Computed values

Crystal  Space group  Theory  Calculated E_gap [eV]
cobalt platinum silicide (CoPtSi4)  P4/mmm  DFT (PBEsol)  0.0
Bi2Sb2SeTe5  Cm  HSE06 hybrid DFT  0.2